First-principles data

MgO (Fm-3m), interstitial Pt by r2SCAN with HSE06 band edges (remark: a lower state may be missing; the guest may have taken a host atom's site; a further charge may be stable) → most positive thermodynamically stable charge state 4 e
gas-phase dissociative ionization e⁻ + Ga(SiMe3)Cl2 → Ga(SiMe3)Cl⁺ (rearranged) + Cl + 2 e⁻ by ωB97M-V//ωB97X-D3(BJ) (remark: not checked against measurements) → thermochemical reaction threshold ΔE(0 K) 9.59 eV
amorphous In-Ga-O with In:Ga = 1:5, O atom (neighbours Ga at 1.88 Å (which has 4 O), Ga at 2.00 Å (4 O), Ga at 2.01 Å (4 O); 1.76 Å from the defect) at an O vacancy holding one H (charge 0; as H on metal; the missing O was bonded to 3 Ga; nearest metals Ga at 1.7 Å, Ga at 1.9 Å, Ga at 2.2 Å, In at 3.1 Å and Ga at 3.4 Å) by LAK on r2SCAN geometries (remark: a learned potential made the glass; this form is never the stable one in HSE06) → s contribution to the local spin moment in the PAW sphere 0.012 electrons, p-electron spin moment of the atom within its PAW sphere 0.067 electrons
InGaZnO4 (amorphous, low density, 5.24 g/cm³), In atom (bonded to 5 O; 3.49 Å from the defect) at an O vacancy (charge 0; the missing O was bonded to 2 In and 1 Ga; nearest metals In at 2.4 Å, In at 2.5 Å, Ga at 3.1 Å, Ga at 3.4 Å and In at 3.5 Å) by LAK on r2SCAN geometries (remark: such values missed their lab check, which had only other elements; a learned potential made the glass; the sign means little, as η is near 1) → C_Q(¹¹⁵In) 181 MHz
polar tetragonal (P4mm) KNbO3(001) slab between the (001) faces of two short-circuited palladium electrodes, 17 cation planes thick, ending in NbO2, fcc Pd strained to fit the film, abrupt single-domain model by RPBE on r2SCAN+rVV10 geometries (remark: the same calculation in r2SCAN+rVV10 missed its lab check; sensitive to the k-mesh; carriers spilled into the film in r2SCAN+rVV10, so barriers and fields reflect a pinned band edge, not the interface; includes any change in the interface's bonding) → n-type Schottky barrier for P away from the electrode relative to P toward it 0.35 eV
amorphous In-Ga-Zn-O (In:Ga:Zn = 1:3:2), O atom (bonded to 1 In and 2 Ga; 2.69 Å from the defect) at interstitial H (charge -1; as a hydroxyl; nearest metals Zn at 2.5 Å, In at 2.7 Å, Ga at 2.8 Å, In at 2.8 Å and In at 3.0 Å) by HSE06 on r2SCAN geometries (remark: such values missed their lab check; a learned potential made the glass; metals trap two of the electrons, and in HSE06 such forms are almost never as stable as charge +1; includes a lasting rearrangement of the glass) → ¹⁷O quadrupole coupling constant (C_Q) 4.38 MHz
reaction Ti(N(CH3)2)N* + H* → TiN* + HN(CH3)2* on N/Ti-terminated TiN(100) by harmonic transition-state theory on r2SCAN+rVV10//rev-vdW-DF2 (remark: the same calculation in rev-vdW-DF2 missed its lab check on barriers; the saddle is only one stage's, and another may be higher; DFT didn't follow the whole path) → log10 of the forward reaction rate per site in s⁻¹ at unit coverages and 200 °C -2.0, log10 of the forward reaction rate per site in s⁻¹ at unit coverages and 300 °C 0.7, log10 of the forward reaction rate per site in s⁻¹ at unit coverages and 400 °C 2.5, log₁₀(k_−1/s⁻¹), reverse step, per site with θ = 1 for each reacting adsorbate, T = 300 °C 9.9
wurtzite Al0.67Sc0.33N with In on 4.17% of the cation sites, stress-free, one quasi-random Al30Sc16In2N48 cell, lowest unconstrained path found for polarization reversal in 48 formula units by LDA (remark: not checked against measurements) → ferroelectric switching energy barrier 64.8 meV per formula unit
adsorbed TiI3 on the Si termination of C49-TiSi2(021) (indexed with a < c < b) by r2SCAN+rVV10//rev-vdW-DF2 (remark: the same calculation in rev-vdW-DF2 missed its lab check on binding energies) → adsorption free energy in the harmonic approximation at 200 °C and 10 Pa -1.38 eV, adsorption free energy in the harmonic approximation at 300 °C and 10 Pa -1.09 eV, adsorption free energy in the harmonic approximation at 400 °C and 10 Pa -0.81 eV
amorphous Si2N2O substrate exposing 1.7 NH2, 3.4 OH and 3.4 NH sites per square nanometer, reaction O-H* + GeCl4 → O-GeCl3* + HCl, at a gas pressure of 10 Pa, in a 1.18 nm² simulation cell by transition-state theory on optB88-vdW//r2SCAN+rVV10 (remark: r2SCAN+rVV10 missed its lab check on sticking probabilities; includes a surface proton's move; its edge-sharing tetrahedra may be unusually reactive; one patch of a glass that a learned potential made; the adsorbed by-product has given its proton to another atom; the slab has a lower form; with estimated vibrations) → log10 of the net rate per site in s⁻¹ at 150 °C, ignoring competing reactions -0.3, log10 of the net rate per site in s⁻¹ at 250 °C, ignoring competing reactions -0.5, log10 of the net rate per site in s⁻¹ at 350 °C, ignoring competing reactions -0.5, log10 of the net rate per site in s⁻¹ at 450 °C, ignoring competing reactions -0.6
ruthenium monosilicide (#221), native ruthenium interstitial (Ru_{i}), Ru-Ru split interstitial at an Ru site, axis close to ⟨110⟩ by r2SCAN + dilute-defect thermodynamics with r2SCAN vibrations (remark: not checked against measurements) → log10 of the equilibrium defect concentration per lattice site at 400 °C in the stoichiometric crystal -55.1, log10 of the equilibrium defect concentration per lattice site at 400 °C with 0.2 at.% excess Ru -54.6, log10 of the equilibrium defect concentration per lattice site at 400 °C with 0.2 at.% excess Si -55.5
ZrCu (P21/m), r2SCAN structure, axes a < b < c by HSE06 (remark: the lattice has imaginary phonons at 295 K in one or more functionals) → resistivity-mean free path product ρλ in the constant-λ approximation (from the orientationally averaged conductivity) 16.7 ×10⁻¹⁶ Ω m²
gas-phase conversion of SiF4 to SiF3OCHO via protonolysis by HCOOH with release of HF by ωB97M-V//ωB97X-D3(BJ) (remark: this method missed its lab check on activation energies; the saddle lies below the separated products) → enthalpy of activation at 298 K (singlet pathway, from separated reactants) 43.1 kJ mol⁻¹
CoSi2(111) without adsorbates, its outer trilayer consisting of one Co plane between two Si planes, C atom (bonded to O, and to Co of the surface) of intact adsorbed CO, θ = 0.91 nm⁻² by r2SCAN ΔSCF on r2SCAN+rVV10 geometries (remark: its lab check passed, but had no case like this) → carbon 1s electron binding energy below the Fermi level after calibration against a single experimental peak 285.99 eV
gas-phase reaction TaF5(NCMe) → TaF5 + MeCN, NCMe: acetonitrile by PBE0-D3(BJ) → R(Ta-N_LG) in the reactant, LG = leaving group 2.298 Å, total Wiberg-Mayer bond order to the leaving ligand 0.34, relaxed bond force constant k_relaxed for the bond that dissociates 102 N/m, net Bader charge on the leaving group in the reactant 0.09 e, De to unrelaxed fragments 130 kJ mol⁻¹
amorphous SiO2 with 4.1 OH per nm², N atom (in a molecule with no bond to the surface; bonded to 2 C; accepting an H bond from O) of intact adsorbed imidazole, coverage 0.69 per nm² by PBEsol ΔSCF on r2SCAN+rVV10 geometries (remark: not checked against measurements; one small patch, and a learned potential made the glass; the surface is metastable, as it has a lower form) → core-level N 1s binding-energy shift (relative to N bonded to 2 C in gaseous imidazole) 0.24 eV